First-principles data

rev-vdW-DF2 gives an ordered monolayer of the alkyne C10H18 (Ge-H* + R-C≡CH → Ge-CH=CHR*, R = octyl) on H-terminated Ge(100)-(2×1) (one H per dimer atom) (3.13 molecules/nm², 1 per cell) (remark: this kind of calculation missed its lab check; such tilts were far too large) a chain tilt with respect to the substrate normal of 59 degrees.
B2GP-PLYP-D3(BJ)//ωB97X-D3(BJ) predicts that the gas-phase dissociation TiCl(NMe2)2 → TiCl(NMe2) + NMe2 (remark: not checked against measurements) has a D_0 of 3.63 eV.
RPBE//r2SCAN+rVV10 gives the etch step (*Si)3Si• + HBr(g) → (*Si)3SiBr + H(g) (the dangling bond taking Br from HBr) on slab of Si(111) whose top-layer atoms are each capped with one H (lateral cell size: 1.15 nm²) (remark: not checked against measurements) a pre-reaction adsorption energy (negative = favorable) of -0.08 eV, an E_rxn (non-interacting products minus non-interacting reactants) of 0.53 eV, an energy of the adsorbed products relative to the separated reactants of 0.56 eV and a desorption energy E_des of the volatile product of -0.04 eV.
ωB97M-V//r2SCAN+rVV10 predicts that the reaction H2O(g) → OH* + H* (dissociative adsorption; OH goes to the Si atom and H to the C atom) at an atom of a step's edge and a top atom bonded to it (bare C and bare Si) on otherwise H-covered 4H-SiC(0001) with bilayer steps (2.62 nm² cell) (remark: r2SCAN+rVV10 missed its lab check on barriers) has an Ea (relative to the adsorbed state) of 0.37 eV, a TS energy vs. separated reactants of -0.96 eV and a barrier for the reverse reaction of 3.11 eV.
one-shot HSE06 on r2SCAN+rVV10 orbitals and geometries predicts that a free-standing HfO2 slab (parent phase: polar orthorhombic Pca21, orientation: (100), cation layers: 5) (polar axis along c, clean surfaces) (remark: not checked against measurements) has an E_surf (mean of both faces) of 1.52 J/m2, a total energy relative to the bulk m-phase (P21/c) of 550.3 meV per cation and a parent bulk phase energy with the monoclinic (P21/c) bulk set to zero of 71.9 meV per cation.
r2SCAN-D4//ωB97X-D3(BJ) gives the gas-phase addition MoO2Br2 + H2 → Mo(OH)2Br2 (remark: not checked against measurements) a reaction enthalpy ΔHr (298 K) of 51.2 kJ mol⁻¹.
r2SCAN+rVV10 predicts that monoclinic (P21/c) Hf0.5Zr0.5O2 with Y on 12.5% of the cation sites and Ta on 12.5% of the cation sites (stress-free, one quasi-random Hf12Zr12Y4Ta4O64 cell) has a β angle of 99.0 degrees and a unit-cell volume per cation site of 34.86 Å3.
transition-state theory on r2SCAN+rVV10 predicts that bis(ethylcyclopentadienyl)ruthenium adsorbed on a full inhibitor layer of aniline (bound by aniline → C6H6N* + ½ H2; 2.0 per nm²), less one molecule per cell, on bare cobalt(0001) (1.47 nm² periodic slab, gas held at 10 Pa) (remark: not checked against measurements; with estimated vibrations) has a log10(equilibrium coverage) of the molecularly adsorbed species at 250 °C, as a fraction of sites and with reactions neglected of -3.2.
r²SCAN predicts that NiSi in Pnma (MnP-type cell with c > a > b, [001] shear loading on (010), otherwise stress-free) has a length of the most stretched Ni–Ni bond at 0% shear strain of 2.686 Å, a length of the most stretched Ni–Ni bond at 1.4% shear strain of 2.709 Å, a length of the most stretched Ni–Ni bond at 3.5% shear strain of 2.745 Å, a length of the most stretched Ni–Ni bond at 7% shear strain of 2.814 Å, a length of the most stretched Ni–Ni bond at 8.8% shear strain of 2.874 Å and a length of the most stretched Ni–Ni bond at 10.5% shear strain of 2.948 Å.
r2SCAN on HSE06 geometries gives a missing O atom complexed with an Al-for-Ti substitution in anatase TiO2 in I41/amd (charge +2, spin 1/2, about C1 symmetry, nucleus: O with 3 Ti at 1.93 to 1.99 Å, 2.71 Å from the atom with the most spin) (remark: the defect's images may have set the spin's place) a nuclear quadrupole coupling constant of ¹⁷O of -1.04 MHz and an atomic spin population (Voronoi partitioning) of 0.050 electrons.
transition-state theory on ωB97M-V//PBE0-D3(BJ) gives the gas-phase reaction AlH2(NMe2) → AlH3 + MeN=CH2 (remark: not checked against measurements; the saddle lies below the separated products) a log10 k∞ (s⁻¹) at 200 °C of -4.4, a log10 k∞ (s⁻¹) at 300 °C of -1.3 and a log10 k∞ (s⁻¹) at 400 °C of 0.9.
transition-state theory on rev-vdW-DF2//r2SCAN+rVV10 (no better than guessing on published processes) gives the initial uptake of tetrakis(ethylmethylamido)hafnium after the inhibitor aniline (100 Pa; a full layer wherever it stays) on clean W(110) compared with amorphous SiO2 with an OH density of 4.1 nm⁻² (10 Pa precursor partial pressure) (remark: this method missed its lab check on sticking probabilities; first steps on ideal surfaces, not a film's selectivity; one patch of a glass that a learned potential made; the slab has a lower form; this approach missed its lab check on selectivity; uptake on SiO2 may be too high; uptake on W(110) is rough) a log10 of the uptake rate ratio of W(110) to SiO2 at 150 °C of -4.4, a log10 of the uptake rate ratio of W(110) to SiO2 at 250 °C of -5.7 and a log10 of the uptake rate ratio of W(110) to SiO2 at 350 °C of -6.6.
HSE gives Cl on Te's site in ZnTe in F-43m (remark: spin-orbit coupling matters here, and is left out; this method missed its lab check) a (+1/-1) charge transition level above the VBM of 1.78 eV and a (+1/-1) charge transition level below the CBM of 0.55 eV.
scalar-relativistic r2SCAN gives an isolated pair of neutral Na and Se atoms (lowest electronic state found, relative to the separate atoms) (remark: not checked against measurements) an E_int at R = 1.8 Å of 1.399 eV, an E_int at R = 2 Å of -0.590 eV and an E_int at R = 2.2 Å of -1.807 eV.
r²SCAN predicts that an In atom (neighbours O at 2.07, 2.08, 2.11, 2.12 and 2.22 Å; nearest metal Zn at 3.12 Å; 2.6 Å from the defect) at interstitial H (charge 0; as H on metal; nearest metals In at 2.3 Å, In at 2.5 Å, In at 2.6 Å, Ga at 2.7 Å and In at 2.8 Å) in low-density a-InGaZnO4 model with ρ = 4.75 g·cm⁻³ (remark: a learned potential made the glass; the structure isn't a minimum in HSE06; this form is never the stable one in HSE06) has a s-projected atomic spin population (PAW sphere) of -0.004 electrons, an on-site p spin magnetisation within the PAW radius of -0.004 electrons and a net spin of d character in the atom's projector augmented-wave sphere of 0.000 electrons.
PBEsol ΔSCF on HSE06 geometries predicts that a Ga atom (bonded to 1 H at 1.54 Å and 3 O at 1.87 to 1.92 Å; bonded to the added H; 2.2 Å into the amorphous SiO2 from the interface at the N face (000-1) of GaN) at interstitial H (charge -1; 3.7 Å into the amorphous SiO2 from the interface at the N face (000-1) of GaN) in a stack of SiO2 on the polar faces of GaN (remark: atoms' shifts narrowly missed their lab check; one small model of the interface) has a final-state component of the Ga 2p CLS vs. the same atom in the defect-free cell of 0.13 eV.
r²SCAN predicts that the antiphase boundary on (111) in Cu3Au in Pm-3m (with a shift of 1/2[1-10]) (remark: this method missed its lab check) has a fault energy per unit area of 96.3 mJ/m².
ωB97M-V//r2SCAN+rVV10 predicts that the reaction Mo(CO)6 → Mo(CO)5* + CO at a full inhibitor layer of (dimethylamino)trimethylsilane (bound by SiMe3(NMe2) + H* → SiC3H9* + C2H7N; 2.7 per nm²), less one molecule per cell, on amorphous Al2O3 with 7.2 OH/nm² (1.11 nm² periodic slab model) (remark: not checked against measurements; one patch of a glass that a learned potential made; the slab has a lower form) has an apparent activation energy relative to the separated reactants of 0.55 eV, an activation energy Ea referenced to the adsorbed state of 1.30 eV, an E(adsorbed products) − E(separated reactants) of -0.40 eV and a reaction energy to the fully separated products, referenced to the separated reactants of -0.09 eV.
transition-state theory on rev-vdW-DF2//r2SCAN+rVV10 predicts that the reaction WCl5 → WCl5* (in which the surface's Si-N bond parts) on amorphous Si3N4 surface with 4.3 NH2 nm⁻² and 4.3 NH nm⁻² (1.16 nm² periodic slab, gas held at 10 Pa) (remark: this method missed its lab check on sticking probabilities; includes a surface proton's move; its edge-sharing tetrahedra may be unusually reactive; one patch of a glass that a learned potential made; the slab has a lower form; with estimated vibrations) has a log10 k_fwd (k_fwd in s⁻¹, adsorbed reactant) at 250 °C of 2.6.
rev-vdW-DF2 predicts that the reaction SiH* → H* + Si* on Si-terminated CoSi2(111) (remark: this method missed its lab check) has a reaction barrier measured from the adsorbed reactant of 0.89 eV.
r2SCAN-D4//ωB97X-D3(BJ) predicts that the gas-phase ion-pair formation e⁻ + Rh(thd)(CO) → Rh(CO)⁺ + thd⁻ + e⁻ (thd: 2,2,6,6-tetramethyl-3,5-heptanedionato) (remark: not checked against measurements) has a 0 K thermochemical limit for the reaction of 8.92 eV.
r2SCAN+rVV10 gives free-standing 2H-WS2 ML with Cr at one W site and an H atom adsorbed beside it (remark: such values missed their lab check) a (+1/0) charge transition level above the VBM of 0.19 eV, a donor ionization energy (+1/0) of 1.78 eV, a (+1/0) transition level referenced to vacuum of -5.76 eV, an acceptor ionization energy (0/-1) of 1.71 eV, a (0/-1) charge transition level below the CBM of 0.26 eV and a (0/-1) transition level referenced to vacuum of -4.24 eV.
r²SCAN gives an O atom (bonded to 1 In and 3 Zn; 2.72 Å from the defect) at an O vacancy holding one H (charge +1; as H on metal; the missing O was bonded to 2 In and 2 Zn; nearest metals In at 2.1 Å, Zn at 2.2 Å, In at 2.5 Å, Zn at 2.7 Å and Zn at 2.7 Å) in amorphous In-Zn mixed oxide with a molar In-to-Zn ratio of 1:3 (remark: not checked against measurements; a learned potential made the glass; without the cell's charged background, about 0.2 eV higher per unit of positive charge; with the core hole its sign may differ) an initial-state O 1s binding energy relative to the average for oxygen in the defect-free film of 0.30 eV and a change in the atom's initial-state O 1s binding energy on introducing the defect of 0.13 eV.
a collision-limit estimate on PBE0-D3(BJ) gives the gas-phase reaction SnH2(NMe3) → SnH2 + NMe3 (remark: not checked against measurements) a log10 of the upper-bound first-order rate constant (s⁻¹) in the high-pressure limit at 200 °C of 6.1, a log10 of the upper-bound first-order rate constant (s⁻¹) in the high-pressure limit at 300 °C of 8.0 and a log10 of the upper-bound first-order rate constant (s⁻¹) in the high-pressure limit at 400 °C of 9.3.